We ran LAK on r²SCAN geometries on an In atom (with a share of the trapped electrons; neighbours O at 2.05, 2.25 and 2.35 Å; H at 2.23 Å; nearest metal In at 2.91 Å; 1.71 Å from the defect) at an O vacancy with one H 2.6 Å away (charge -1; as H on metal; the missing O was bonded to 3 In and 1 Ga; the metals nearest to the vacant site are In at 1.7 Å, Ga at 2.2 Å, In at 2.2 Å, Ga at 2.5 Å and Ga at 3.5 Å) in amorphous In-Ga mixed oxide with a molar In-to-Ga ratio of 2:1 (remark: such values missed their lab check, which had only other elements; a learned potential made the glass; metals trap two of the electrons, and in HSE06 such forms are almost never as stable as charge +1) and found that its nuclear quadrupole interaction constant C_Q(¹¹⁵In) is -446 MHz and its EFG asymmetry parameter η is 0.74.
We ran HSE06 on r²SCAN geometries on an In atom (bonded to 5 O and 1 H; to 5 O without the defect; 1.90 Å from the defect) at an O vacancy holding one H (charge -1; as H on metal; the missing O was bonded to 1 In, 1 Ga and 1 Zn; nearest metals Ga at 1.5 Å, In at 1.8 Å, Zn at 2.3 Å, In at 3.4 Å and Ga at 3.6 Å) in In-Ga-Zn oxide (amorphous, 1:4:1 metal atomic ratio) (remark: such values missed their lab check, which had only other elements; a learned potential made the glass; metals trap two of the electrons, and in HSE06 such forms are almost never as stable as charge +1) and found that its nuclear quadrupole interaction constant C_Q(¹¹⁵In) is -118 MHz.
When an In atom (bonded to 4 O and 1 H; to 5 O without the defect; 2.15 Å from the defect) at an O vacancy holding one H (charge +1; as H on metal; the missing O was bonded to 4 In and 1 Zn; nearest metals Zn at 2.1 Å, In at 2.3 Å, In at 2.3 Å, In at 2.5 Å and In at 2.7 Å) in amorphous In-Zn mixed oxide with a molar In-to-Zn ratio of 2:1 is calculated with LAK on r²SCAN geometries (remark: such values missed their lab check, which had only other elements; a learned potential made the glass), the nuclear quadrupole interaction constant C_Q(¹¹⁵In) is -251 MHz.
We ran HSE06 on r²SCAN geometries on an In atom (bonded to 5 O and 1 H; to 5 O without the defect; 2.40 Å from the defect) at an O vacancy holding one H (charge -1; as H on metal; the missing O was bonded to 4 In; nearest metals In at 2.1 Å, In at 2.1 Å, In at 2.5 Å, In at 2.6 Å and In at 2.8 Å) in In-Ga-Zn oxide (amorphous, 3:1:1 metal atomic ratio) (remark: such values missed their lab check, which had only other elements; a learned potential made the glass; it may ionize in a larger cell; metals trap two of the electrons, and in HSE06 such forms are almost never as stable as charge +1) and found that its nuclear quadrupole interaction constant C_Q(¹¹⁵In) is -262 MHz.